0.50 ML O/W(110) in the (2×1) phase (3-fold hollow sites), reaction SiMe3(NMe2) → C5H14NSi* + H* (by C-H scission, on the surface's metal atoms; SiMe3(NMe2) = (dimethylamino)trimethylsilane), 1.13 nm² cell; r2SCAN+rVV10; C-H distance at the transition state (a bond that the reaction breaks): 2.06 Å; lower bound on the transition state's imaginary frequency: 315 cm-1; zero-point correction to the transition-state energy (relative to the separated reactants): -0.12 eV
bare (0001) face of ruthenium, reaction SiMe2(NMe2)2 → C6H17N2Si* + H* (by C-H scission; SiMe2(NMe2)2 = bis(dimethylamino)dimethylsilane), 1.01 nm² cell; r2SCAN+rVV10; C-H distance at the transition state (a bond that the reaction breaks): 1.42 Å; lower bound on the transition state's imaginary frequency: 867 cm-1; zero-point correction to the transition-state energy (relative to the separated reactants): -0.11 eV
clean Si(001)-(2×1) apart from the reaction site, reaction CH3* + H* → CH4(g) (recombinative desorption) at neighbouring atoms of two dimers in one row (Ge-CH3 and Ge-H), 2.36 nm² cell; r2SCAN+rVV10 (remark: the reference surface relaxed to a lower form); C-H distance at the transition state (a bond that the reaction forms): 1.49 Å; Ge-C distance at the transition state (a bond that the reaction breaks): 2.20 Å; Ge-H distance at the transition state (a bond that the reaction breaks): 1.84 Å; lower bound on the transition state's imaginary frequency: 1298 cm-1
bare Mo(110), reaction MoCp2H2 → C10H11Mo* + H* (by C-H scission; MoCp2H2 = bis(cyclopentadienyl)dihydridomolybdenum), 1.12 nm² cell; r2SCAN+rVV10; C-H distance at the transition state (a bond that the reaction breaks): 1.51 Å; lower bound on the transition state's imaginary frequency: 963 cm-1
bare (111) face of copper, reaction SiMe2(tBu)(NMe2) → C8H20NSi* + H* (by C-H scission; SiMe2(tBu)(NMe2) = (tert-butyl)(dimethylamino)dimethylsilane), 0.88 nm² cell; r2SCAN+rVV10; C-H distance at the transition state (a bond that the reaction breaks): 2.12 Å; lower bound on the transition state's imaginary frequency: 47 cm-1; zero-point correction to the transition-state energy (relative to the separated reactants): -0.16 eV
bare (111) face of platinum, reaction Si(nPr)(OMe)3 → C6H15O3Si* + H* (by C-H scission; Si(nPr)(OMe)3 = trimethoxy(propyl)silane), 1.07 nm² cell; r2SCAN+rVV10 (remark: its electronic state is in doubt); C-H distance at the transition state (a bond that the reaction breaks): 1.43 Å; lower bound on the transition state's imaginary frequency: 857 cm-1; zero-point correction to the transition-state energy (relative to the separated reactants): -0.15 eV
H-terminated GaN(0001)-(2×2) with N adatoms, reaction Al(CH3)3(g) + H* → Al(CH3)2* + CH4(g) (exchange with a surface group; the molecule's C atom bonds to the surface group's H atom, and the rest of the molecule stays on the surface) at a surface N adatom, 1.05 nm² cell; r2SCAN+rVV10; C-H distance at the transition state (a bond that the reaction forms): 1.47 Å; Al-C distance at the transition state (a bond that the reaction breaks): 2.14 Å; N-H distance at the transition state (a bond that the reaction breaks): 1.32 Å; lower bound on the transition state's imaginary frequency: 1297 cm-1
pristine (100) surface of TiN, reaction Zr(NMe2)4 → C8H23N4Zr* + H* (by C-H scission, on the surface's metal atoms; Zr(NMe2)4 = tetrakis(dimethylamido)zirconium), 1.16 nm² cell; r2SCAN+rVV10 (remark: crowded by its periodic images); C-H distance at the transition state (a bond that the reaction breaks): 1.53 Å; lower bound on the transition state's imaginary frequency: 1152 cm-1; zero-point correction to the transition-state energy (relative to the separated reactants): -0.04 eV
clean Si(001)-(2×1) apart from the reaction site, reaction CH3* + H* → CH4(g) (recombinative desorption) at facing atoms of two dimer rows (Si-CH3 and Si-H), 2.36 nm² cell; r2SCAN+rVV10 (remark: a bare dimer is flat rather than buckled in some state); C-H distance at the transition state (a bond that the reaction forms): 1.38 Å; Si-C distance at the transition state (a bond that the reaction breaks): 2.52 Å; Si-H distance at the transition state (a bond that the reaction breaks): 1.80 Å; lower bound on the transition state's imaginary frequency: 1099 cm-1
bare (0001) face of cobalt, reaction Ru(C6H6)(chd) → C12H13Ru* + H* (by C-H scission; Ru(C6H6)(chd) = (benzene)(1,3-cyclohexadiene)ruthenium), 0.84 nm² cell; r2SCAN+rVV10 (remark: crowded by its periodic images); C-H distance at the transition state (a bond that the reaction breaks): 1.67 Å; lower bound on the transition state's imaginary frequency: 931 cm-1
bare C54-phase TiSi2(001), reaction BuPO3H2 → C4H10O3P* + H* (by C-H scission; BuPO3H2 = butylphosphonic acid), 1.57 nm² cell; r2SCAN+rVV10 (remark: other bonds change too; the slab has a lower form); C-H distance at the transition state (a bond that the reaction breaks): 1.59 Å; lower bound on the transition state's imaginary frequency: 915 cm-1